First-principles data

* Ta5Mo4Rh [P4/mmm]: DFT-r2SCAN ε_2^inter(3 eV) 18, ε_2^inter(5 eV) 17